r²SCAN predicts that In2 Lu3 Pt3 Sn1 [Amm2, No. 38] (remark: doubtful: the cell and its end members may not have kept one structure) has an E_mix (ref. LuPtSn and LuPtIn, both P6̄2m) of -6.915 meV atom⁻¹.